Simulation summary

the monoclinic intermetallic RhAu<sub>3</sub>Cu<sub>4</sub>(100) surface in C2/m (4.0 Å slab) was studied in DFT-PBEsol, where its work function Φ equals 5.17 eV.

The (001) surface of Mg2LaY2 in Cmcm (5.5 Å film) was studied in DFT-r2SCAN, where its work function Φ equals 3.37 eV.